Computed values

[HSE06-D3(BJ)//r²SCAN+rVV10] five-coordinate site of α-AlF₃(011̄2), ligand transfer F* + SiBr4 → Br* + SiFBr3, which hands Br to a top Al atom (originally bonded to 5 F), 1.92 nm² supercell (remark: not checked against measurements; the ligand ends on another atom): reaction energy from the most stable bound state found to the separated products = 1.04 eV
[r²SCAN+rVV10//rev-vdW-DF2] the reaction AlCpI2* → AlI2* + (Cp)* on Al/Cu-terminated η2-CuAl(001) (axes b < c < a) (remark: this method puts whole depositions too far uphill; an adsorbate's ring lies on the surface, and has nearly left its metal): reaction energy at infinite separation of the adsorbed species = 0.19 eV
[RPBE//rev-vdW-DF2] the reaction CH2CCC* → CH2C* + C2* on Co/Si-terminated CoSi2(110) (remark: not checked against measurements): reaction energy at infinite separation of the adsorbed species = 0.72 eV
[optB88-vdW//rev-vdW-DF2] elementary step Al(CH₃)Cl* + * → Al(CH₃)* + Cl* on NiAl(100) with Al termination (remark: this method puts whole depositions too far uphill): reaction energy at infinite separation of the adsorbed species = -0.54 eV
[optB88-vdW//rev-vdW-DF2] reaction Al(N(CH3)2)(C2H5)* → Al(N(CH3)2)* + C2H5* on Al-terminated D023-ZrAl3(110) (remark: this method puts whole depositions too far uphill): reaction energy at infinite separation of the adsorbed species = 0.64 eV
[r²SCAN+rVV10] wurtzite-phase ZnO (101̄0) surface without adsorbates, etch step *Zn + *OH + HBr(g) → *Zn-Br + H2O(g) (HBr turning OH into H2O; once the site has reacted with 1 HBr), cell area 1.34 nm² (remark: not checked against measurements): ΔE (separated reactants → separated products) = -0.35 eV
[r²SCAN+rVV10//rev-vdW-DF2] elementary step PtF₆* + B* → PtF₅* + BF* on Pt(111) (remark: this method puts whole depositions too far uphill): reaction energy at infinite separation of the adsorbed species = -2.97 eV
[RPBE//rev-vdW-DF2] the reaction SiH3CH3* → CH3* + SiH3* on Ru/Si-terminated CsCl-type RuSi(110) precovered with 2.1 tmm per nm², 0.97 nm² cell, tmm: trimethylenemethane (remark: not checked against measurements; it may split as it lands): reaction energy at infinite separation of the adsorbed species = 0.46 eV
[rev-vdW-DF2] dissociation of adsorbed C₂H₂ into 2 adsorbed CH on the Al-terminated Ni₂Al₃(101̄1) surface (remark: not checked against measurements): reaction energy at infinite separation of the adsorbed species = -1.43 eV
[r²SCAN+rVV10//rev-vdW-DF2] reaction RuHCl(CO)₃* + H* → RuCl(CO)₃* + H₂* on the Al/Ru-terminated RuAl(110) surface (remark: this method puts whole depositions too far uphill; the slab's lower magnetic state isn't used): reaction energy at infinite separation of the adsorbed species = 0.03 eV
[rev-vdW-DF2] step from cyclo[CCH(O)CH₂CH₂CCHCH₂CH₂]* and O* (initial state) to cyclo[CCCH₂CH₂CCH(O)CH₂CH₂]* and OH* (final state) on the Ir(100) facet (remark: not checked against measurements): reaction energy at infinite separation of the adsorbed species = -0.50 eV
[r²SCAN on r²SCAN+rVV10 geometries] amorphous-phase Si₄O₅N₂, reaction Si-O + HCl → Si-Cl + H-O of one molecule with one Si-O bond, lowest among the bonds of this kind examined (remark: the same calculation in r2SCAN+rVV10 missed its lab check on reaction energies; a learned potential made the glass): energy of reaction from the separated gas molecule and glass, negative when energetically favored = -0.24 eV